Calculated properties

formula & space group & system & functional & result \\
\hline
Pt5Pd & Cmmm & shear strain of +1.5% between the [001] and [100] directions & PET-MAD-S 1.6 (machine-learned potential) & energy relative to the unstrained cell 0.290 meV/atom; shear stress 0.495 GPa \\
BaCa2P2 & P-3m1 & uniaxial [11-20] strain of +3%, laterally clamped & LDA & energy relative to the unstrained cell 5.884 meV/atom; uniaxial stress, positive in tension 2.240 GPa \\
Tl2PdHgCl6 & C2/m & shear strain of +4.5% between the [001] and [010] directions & PBEsol & energy relative to the unstrained cell 1.312 meV/atom; shear stress 0.335 GPa \\
stannite Cu2ZnGeTe4 & - & -4.5% uniaxial strain parallel to [110] & MACE-MPA-0 (machine-learned potential) & energy relative to the unstrained cell 8.922 meV/atom; uniaxial stress, positive in tension -2.206 GPa \\